{"compound": "Ba3Sr3Zn2", "space_group": "No. 71", "method": "AM05", "remark": "doubtful: it includes the strain energy of another functional's geometry", "energy of mixing from Sr3Zn and Ba3Zn in the P4/mmm structure [meV/atom]": -1.157}